We ran r²SCAN on Sc3Cu4Sn3 (P3m1) and found that its mass density is 6.73 g/cm^3, its formation energy ΔE_cp relative to the most competing phases is 58 meV per atom, its energy of cohesion is 4.23 eV atom⁻¹ and its DOS(E_F) is 0.21 per eV per atom. When Li2CoO2 (Immm) is calculated with r²SCAN, the mass density is 3.51 g/cm^3, the formation energy ΔE_cp relative to the most competing phases is 93 meV per atom and the energy of cohesion is 4.35 eV atom⁻¹. We ran r²SCAN on NaRuO3 (Im-3, cubic) and found that its mass density is 5.30 g/cm^3 and its energy of cohesion is 4.54 eV atom⁻¹. When Cs4Mo2O7(O2) (P1, triclinic) (non-spin-polarized) is calculated with r2SCAN+U, the mass density is 4.27 g/cm^3. When CsRb2KS4 (Pmm2, orthorhombic) is calculated with r2SCAN+rVV10, the mass density is 2.66 g/cm^3, the formation energy ΔE_cp relative to the most competing phases is 29 meV per atom and the energy of cohesion is 3.05 eV atom⁻¹. When TlInI2 (Amm2) is calculated with r2SCAN+rVV10, the mass density is 6.38 g/cm^3, the formation energy ΔE_cp relative to the most competing phases is 0 meV per atom and the energy of cohesion is 2.60 eV atom⁻¹. When ordered Hf0.5Zr0.5B2 (P6/mmm, hexagonal) is calculated with r²SCAN, the mass density is 8.59 g/cm^3, the formation energy ΔE_cp relative to the most competing phases is -1 meV per atom, the energy of cohesion is 7.20 eV atom⁻¹ and the DOS(E_F) is 0.09 per eV per atom. When ScMgAl2 (Fm-3m, cubic) is calculated with r²SCAN, the mass density is 2.72 g/cm^3, the formation energy ΔE_cp relative to the most competing phases is 212 meV per atom, the energy of cohesion is 3.42 eV atom⁻¹ and the DOS(E_F) is 0.50 per eV per atom. We ran r²SCAN on diiron triselenide (Cmc21, orthorhombic) and found that its mass density is 4.72 g/cm^3 and its energy of cohesion is 3.69 eV atom⁻¹. We ran r²SCAN on YGeNbO6 (P312, trigonal) and found that its mass density is 5.32 g/cm^3, its formation energy ΔE_cp relative to the most competing phases is 86 meV per atom and its energy of cohesion is 6.33 eV atom⁻¹. When CoSn-type NiIn is calculated with r²SCAN, the mass density is 8.46 g/cm^3, the formation energy ΔE_cp relative to the most competing phases is -33 meV per atom, the energy of cohesion is 3.75 eV atom⁻¹ and the DOS(E_F) is 0.42 per eV per atom. When Tl2SrO2 (P-3m1) is calculated with r²SCAN, the mass density is 8.23 g/cm^3, the formation energy ΔE_cp relative to the most competing phases is -32 meV per atom and the energy of cohesion is 3.95 eV atom⁻¹.